Calculated properties

(101) face of alpha-cristobalite (SiO2) bearing 4.9 fluorine atoms per square nanometer, O atom (bonded to O and Si of the surface) of adsorbed atomic O, adsorbed at a surface density of 0.61 × 10¹⁴ per cm² | r2SCAN ΔSCF on r2SCAN+rVV10 geometries (remark: not checked against measurements; a bond of the surface opens) | O 1s binding-energy shift excluding final-state relaxation, relative to O coordinated to 2 H in gaseous H2O: 3.07 eV